{"formula": "Zn2MnO4", "sg": "P4122", "xc": "DFT-r2SCAN", "net magnetization [μB per atom]": 0.43}
{"formula": "Fe2CoNiB4", "sg": "Pm", "case": "-1% biaxial strain in the (100) plane", "xc": "DFT-PBE", "net magnetization [μB per atom]": 0.16}
{"formula": "PbNi2O3", "sg": "Cmmm", "case": "at 6 GPa", "xc": "WC", "net magnetization [μB per atom]": 0.11}
{"formula": "Mn2Fe5Pt", "sg": "Amm2", "xc": "revPBE", "net magnetization [μB per atom]": 2.05}
{"formula": "MgCdNiO3", "sg": "Cmc2_1", "case": "on the lattice of MgCdZnO3", "xc": "DFT-PBEsol", "net magnetization [μB per atom]": 0.34}
{"formula": "NbVCo3Cu3", "sg": "P-4m2", "xc": "BLYP", "net magnetization [μB per atom]": 0.20}
{"formula": "TaWCo6", "sg": "P4/mmm", "case": "-3.6% uniaxial strain along [110]", "xc": "DFT-PBEsol", "net magnetization [μB per atom]": 0.00}
{"formula": "CsRbMnHgF6", "sg": "P4/nmm", "xc": "DFT-PBEsol", "net magnetization [μB per atom]": 0.30}
{"formula": "chromium mononitride", "sg": "I4/mmm", "case": "-1.6% uniaxial strain along [110]", "xc": "DFT-PBE", "net magnetization [μB per atom]": 0.00}
{"formula": "VSnS4", "sg": "P3m1", "case": "-2.25% biaxial strain in the (0001) plane, other dimensions held", "xc": "DFT-r2SCAN", "net magnetization [μB per atom]": 0.17}
{"formula": "Mn2Co5Pt", "sg": "P4/mmm", "xc": "DFT-PBEsol", "remark": "doubtful", "net magnetization [μB per atom]": 0.58}
{"formula": "MgMnSe2", "sg": "P-4m2", "xc": "r2SCANh", "net magnetization [μB per atom]": 0.00}